Computed values

## elementary step RuO<sub>3</sub>(OH)(ads) + H(ads) → RuO<sub>3</sub>(ads) + H<sub>2</sub>O(ads) on CsCl-type RuSi(110) with Ru/Si termination
harmonic transition-state theory on r2SCAN+rVV10//rev-vdW-DF2 results
remark: the same calculation in rev-vdW-DF2 missed its lab check on barriers; the saddle is only one stage's, and another may be higher; DFT didn't follow the whole path; a reactant or product has no intact minimum
log10 of the forward reaction rate per site in s⁻¹ at unit coverages and 200 °C: -8.2
log10 of the forward reaction rate per site in s⁻¹ at unit coverages and 300 °C: -4.4
log10 of the forward reaction rate per site in s⁻¹ at unit coverages and 400 °C: -1.8

## cleavage of hydrogen from surface-bound AlHCl₂, with AlCl₂ and H both staying adsorbed, on θ-CuAl₂(001) terminated by aluminum
harmonic transition-state theory on rev-vdW-DF2 results
remark: this method missed its lab check on barriers
log10 of the forward rate constant in s⁻¹ at 200 °C: 8.9
log10 of the forward rate constant in s⁻¹ at 300 °C: 9.6
log10 of the forward rate constant in s⁻¹ at 400 °C: 10.2
log10 of the reverse rate constant in s⁻¹ at 300 °C, per site at unit coverages: 10.6
log10 of the reaction probability per incident gas molecule at 300 °C: 0.0

## elementary step Ru(PF<sub>3</sub>)* → Ru* + PF<sub>3</sub>* over the (0001) facet of ruthenium with phosphorus preadsorbed at 5.9 atoms nm⁻², 1.02 nm² cell
harmonic transition-state theory on optB88-vdW//rev-vdW-DF2 results
remark: the same calculation in rev-vdW-DF2 missed its lab check on clean surfaces' barriers; the surface itself rearranges; the barrier may be too low, as DFT didn't follow the whole path
log10 of the forward rate constant in s⁻¹ at 200 °C: -0.4
log10 of the forward rate constant in s⁻¹ at 300 °C: 2.1
log10 of the forward rate constant in s⁻¹ at 400 °C: 3.9

## reaction Ni(tmeda)Cl2* → Ni(CH3N(CH3)CH2CHN(CH3)CH3)Cl2* + H* on Al/Ni-terminated NiAl(110) precovered with 12.2 Al per nm², 1.64 nm² cell, tmeda: tetramethylethylenediamine
harmonic transition-state theory on rev-vdW-DF2 results
remark: this method missed its lab check on clean surfaces' barriers; an adsorbed state may be short-lived; it may split as it lands; the surface itself rearranges; only an estimate, as no saddle converged; may be too fast, as any rise to the separated fragments isn't counted
log10 of the forward rate constant in s⁻¹ at 200 °C: 6.5
log10 of the forward rate constant in s⁻¹ at 300 °C: 7.8
log10 of the forward rate constant in s⁻¹ at 400 °C: 8.7

## decomposition of adsorbed AlH(CH<sub>3</sub>)F to adsorbed AlHF and adsorbed CH<sub>3</sub> on Al/Ir-terminated IrAl(110)
harmonic transition-state theory on optB88-vdW//rev-vdW-DF2 results
remark: the same calculation in rev-vdW-DF2 missed its lab check on barriers; a bond is so stretched that an adsorbate may be little more than its pieces
log10 of the forward rate constant in s⁻¹ at 200 °C: 1.8
log10 of the forward rate constant in s⁻¹ at 300 °C: 3.7
log10 of the forward rate constant in s⁻¹ at 400 °C: 5.0
log10 of the reverse rate constant in s⁻¹ at 300 °C, per site at unit coverages: 6.0

## the reaction AlHF* → AlH* + F* on Al/Rh-terminated RhAl(110)
harmonic transition-state theory on RPBE//rev-vdW-DF2 results
remark: a bond is so stretched that an adsorbate may be little more than its pieces
log10 of the forward rate constant in s⁻¹ at 200 °C: -2.9
log10 of the forward rate constant in s⁻¹ at 300 °C: -0.2
log10 of the forward rate constant in s⁻¹ at 400 °C: 1.7

## SiBr<sub>3</sub>CH<sub>3</sub>* dissociation to SiBr<sub>3</sub>* + CH<sub>3</sub>* on NbSi<sub>2</sub>(10-12)-Si
harmonic transition-state theory on r2SCAN+rVV10//rev-vdW-DF2 results
remark: the same calculation in rev-vdW-DF2 missed its lab check on barriers; only an estimate, as no saddle converged; further bonds break past the saddle
log10 of the forward rate constant in s⁻¹ at 200 °C: -3.1
log10 of the forward rate constant in s⁻¹ at 300 °C: -0.3
log10 of the forward rate constant in s⁻¹ at 400 °C: 1.7
log10 of the reverse rate constant in s⁻¹ at 300 °C, per site at unit coverages: -7.1
log10 of the reaction probability per incident gas molecule at 300 °C: -13.2

## surface reaction SiFN(CH<sub>3</sub>)<sub>2</sub>* → SiN(CH<sub>3</sub>)<sub>2</sub>* + F* on the Si-terminated PtSi(011) surface (axes b < a < c)
harmonic transition-state theory on rev-vdW-DF2 results
remark: this method missed its lab check on barriers
log10 of the forward rate constant in s⁻¹ at 200 °C: 4.4
log10 of the forward rate constant in s⁻¹ at 300 °C: 6.0
log10 of the forward rate constant in s⁻¹ at 400 °C: 7.1
log10 of the reverse rate constant in s⁻¹ at 300 °C, per site at unit coverages: 3.9

## decomposition of adsorbed Mo(NH<sub>2</sub>)F<sub>2</sub> to adsorbed MoF<sub>2</sub> and NH<sub>2</sub> over the Mo/N-terminated (001) surface of β-Mo<sub>2</sub>N
harmonic transition-state theory on RPBE//rev-vdW-DF2 results
log10 of the forward rate constant in s⁻¹ at 200 °C: 3.5
log10 of the forward rate constant in s⁻¹ at 300 °C: 5.1
log10 of the forward rate constant in s⁻¹ at 400 °C: 6.3
log10 of the reverse rate constant in s⁻¹ at 300 °C, per site at unit coverages: 9.0

## the reaction Ta(CH3C(CH2)CH3)I4* → TaI4* + CH3C(CH2)CH3* on Al-terminated Al3Ta(110)
harmonic transition-state theory on rev-vdW-DF2 results
remark: this method missed its lab check on barriers; close to its periodic image, so may depend on the cell's size
log10 of the forward rate constant in s⁻¹ at 200 °C: 10.5
log10 of the forward rate constant in s⁻¹ at 300 °C: 10.9
log10 of the forward rate constant in s⁻¹ at 400 °C: 11.2
log10 of the reverse rate constant in s⁻¹ at 300 °C, per site at unit coverages: -0.6

## cleavage of CCHC* into CHC* and a carbon adatom on the Si/Ti-terminated (131) facet of C54-phase TiSi<sub>2</sub> (axis convention a < b < c)
harmonic transition-state theory on rev-vdW-DF2 results
remark: this method missed its lab check on barriers; the barrier may be too low, as DFT didn't follow the whole path
log10 of the forward rate constant in s⁻¹ at 200 °C: -1.9
log10 of the forward rate constant in s⁻¹ at 300 °C: 0.9
log10 of the forward rate constant in s⁻¹ at 400 °C: 2.8

## the reaction AlH3I* → AlH2I* + H* on Al-terminated Al3Ti(110)
harmonic transition-state theory on RPBE//rev-vdW-DF2 results
log10 of the forward rate constant in s⁻¹ at 200 °C: 12.3
log10 of the forward rate constant in s⁻¹ at 300 °C: 12.5
log10 of the forward rate constant in s⁻¹ at 400 °C: 12.7
log10 of the reverse rate constant in s⁻¹ at 300 °C, per site at unit coverages: 11.7

## the reaction OSiO* → SiO* + O* on Ir(211)
harmonic transition-state theory on r2SCAN+rVV10//rev-vdW-DF2 results
remark: the same calculation in rev-vdW-DF2 missed its lab check on barriers
log10 of the forward rate constant in s⁻¹ at 200 °C: -2.9
log10 of the forward rate constant in s⁻¹ at 300 °C: -0.1
log10 of the forward rate constant in s⁻¹ at 400 °C: 1.9
log10 of the reverse rate constant in s⁻¹ at 300 °C, per site at unit coverages: -1.4

## the reaction CH2CH(C)O* → CH2CHO* + C* on Mo(321)
harmonic transition-state theory on optB88-vdW//rev-vdW-DF2 results
remark: the same calculation in rev-vdW-DF2 missed its lab check on barriers
log10 of the forward rate constant in s⁻¹ at 200 °C: 7.0
log10 of the forward rate constant in s⁻¹ at 300 °C: 8.1
log10 of the forward rate constant in s⁻¹ at 400 °C: 8.9
log10 of the reverse rate constant in s⁻¹ at 300 °C, per site at unit coverages: 6.5

## decomposition of adsorbed Ni(PF<sub>3</sub>)<sub>3</sub> to adsorbed Ni(PF<sub>3</sub>)<sub>2</sub> and adsorbed PF<sub>3</sub> on Ni/Si-terminated NiSi(111)
harmonic transition-state theory on r2SCAN+rVV10//rev-vdW-DF2 results
remark: the same calculation in rev-vdW-DF2 missed its lab check on barriers; an earlier saddle may be higher
log10 of the forward rate constant in s⁻¹ at 200 °C: 7.8
log10 of the forward rate constant in s⁻¹ at 300 °C: 8.6
log10 of the forward rate constant in s⁻¹ at 400 °C: 9.1
log10 of the reverse rate constant in s⁻¹ at 300 °C, per site at unit coverages: 1.4

## scission of surface-bound Rh(C<sub>2</sub>H<sub>4</sub>)(CO)<sub>2</sub> into surface-bound Rh(CO)<sub>2</sub> and C<sub>2</sub>H<sub>4</sub> on Rh(111)
harmonic transition-state theory on rev-vdW-DF2 results
remark: this method missed its lab check on barriers; DFT didn't follow the whole path
log10 of the forward rate constant in s⁻¹ at 200 °C: 5.9
log10 of the forward rate constant in s⁻¹ at 300 °C: 7.1
log10 of the forward rate constant in s⁻¹ at 400 °C: 8.0
log10 of the reverse rate constant in s⁻¹ at 300 °C, per site at unit coverages: 8.2

## H atom transfer from adsorbed CH<sub>3</sub>CHCH<sub>2</sub> to the Si-terminated (112) surface of tetragonal MoSi<sub>2</sub>, leaving CH<sub>3</sub>CHCH*
harmonic transition-state theory on r2SCAN+rVV10//rev-vdW-DF2 results
remark: the same calculation in rev-vdW-DF2 missed its lab check on barriers; the surface itself rearranges
log10 of the forward rate constant in s⁻¹ at 200 °C: 0.8
log10 of the forward rate constant in s⁻¹ at 300 °C: 2.9
log10 of the forward rate constant in s⁻¹ at 400 °C: 4.4
log10 of the reverse rate constant in s⁻¹ at 300 °C, per site at unit coverages: 1.3
log10 of the reaction probability per incident gas molecule at 300 °C: -2.8

## surface reaction SiH<sub>4</sub>* + Cl* ⟶ SiH<sub>3</sub>* + HCl* on the Cu(111) slab
harmonic transition-state theory on optB88-vdW//rev-vdW-DF2 results
remark: the same calculation in rev-vdW-DF2 missed its lab check on barriers
log10 of the forward reaction rate per site in s⁻¹ at unit coverages and 200 °C: 4.0
log10 of the forward reaction rate per site in s⁻¹ at unit coverages and 300 °C: 5.6
log10 of the forward reaction rate per site in s⁻¹ at unit coverages and 400 °C: 6.7
log10 of the reverse rate constant in s⁻¹ at 300 °C, per site at unit coverages: 8.8

## reaction Ti(NH3)CpCl3* → TiCpCl3* + NH3* on N/Ti-terminated TiN(100)
harmonic transition-state theory on r2SCAN+rVV10//rev-vdW-DF2 results
remark: the same calculation in rev-vdW-DF2 missed its lab check on barriers
log10 of the forward rate constant in s⁻¹ at 200 °C: 10.3
log10 of the forward rate constant in s⁻¹ at 300 °C: 10.8
log10 of the forward rate constant in s⁻¹ at 400 °C: 11.1
log10 of the reverse rate constant in s⁻¹ at 300 °C, per site at unit coverages: 10.0

## the reaction TaCl2* + H* → TaCl* + HCl* on N-terminated ε-TaN(10-11)
harmonic transition-state theory on r2SCAN+rVV10//rev-vdW-DF2 results
remark: the same calculation in rev-vdW-DF2 missed its lab check on barriers; freeing the products takes more than this barrier; probably too high; only an estimate, as no saddle converged; a reactant or product has no intact minimum
log10 of the forward reaction rate per site in s⁻¹ at unit coverages and 200 °C: -18.2
log10 of the forward reaction rate per site in s⁻¹ at unit coverages and 300 °C: -12.2
log10 of the forward reaction rate per site in s⁻¹ at unit coverages and 400 °C: -8.1

## fragmentation of adsorbed Al(C₂H₅)Cl₂ into AlCl₂ and C₂H₅ adspecies on Al-terminated RuAl(100)
harmonic transition-state theory on optB88-vdW//rev-vdW-DF2 results
remark: the same calculation in rev-vdW-DF2 missed its lab check on barriers
log10 of the forward rate constant in s⁻¹ at 200 °C: 2.1
log10 of the forward rate constant in s⁻¹ at 300 °C: 3.9
log10 of the forward rate constant in s⁻¹ at 400 °C: 5.2
log10 of the reverse rate constant in s⁻¹ at 300 °C, per site at unit coverages: 8.9
log10 of the reaction probability per incident gas molecule at 300 °C: 0.0

## decomposition of adsorbed Hf(NH)Cl<sub>4</sub> to adsorbed HfCl<sub>4</sub> and adsorbed NH on Hf/N-terminated HfN(100)
harmonic transition-state theory on optB88-vdW//rev-vdW-DF2 results
remark: the same calculation in rev-vdW-DF2 missed its lab check on barriers; the program warned about an electronic state; the barrier may be too low, as DFT didn't follow the whole path
log10 of the forward rate constant in s⁻¹ at 200 °C: -8.7
log10 of the forward rate constant in s⁻¹ at 300 °C: -5.0
log10 of the forward rate constant in s⁻¹ at 400 °C: -2.4
log10 of the reverse rate constant in s⁻¹ at 300 °C, per site at unit coverages: 3.7

## elementary step AlBrI<sub>3</sub>* → AlBrI<sub>2</sub>* + I* at the Al/Sc-terminated (111) surface of Al<sub>3</sub>Sc
harmonic transition-state theory on r2SCAN+rVV10//rev-vdW-DF2 results
remark: the same calculation in rev-vdW-DF2 missed its lab check on barriers
log10 of the forward rate constant in s⁻¹ at 200 °C: 9.8
log10 of the forward rate constant in s⁻¹ at 300 °C: 10.2
log10 of the forward rate constant in s⁻¹ at 400 °C: 10.6
log10 of the reverse rate constant in s⁻¹ at 300 °C, per site at unit coverages: 1.8

## AlH<sub>2</sub>(CH<sub>3</sub>)* decomposition to AlH<sub>2</sub>* + CH<sub>3</sub>* on an Al-terminated γ-TiAl(110) slab
harmonic transition-state theory on RPBE//rev-vdW-DF2 results
log10 of the forward rate constant in s⁻¹ at 200 °C: 2.9
log10 of the forward rate constant in s⁻¹ at 300 °C: 4.5
log10 of the forward rate constant in s⁻¹ at 400 °C: 5.7
log10 of the reverse rate constant in s⁻¹ at 300 °C, per site at unit coverages: 7.9
log10 of the reaction probability per incident gas molecule at 300 °C: -0.3